Calculated properties

GaTaO4 (C2/m), (100) surface, 12.0 Å film by HSE03 => theoretical smallest direct gap 3.195 eV
YCuPbS3 (No. 62), Sb substitutional on Pb (Sb_Pb), 1 of 8 replaced by HSE06 hybrid DFT => net spin moment of the cell 1 μB, largest spin moment on one atom 0.374 μB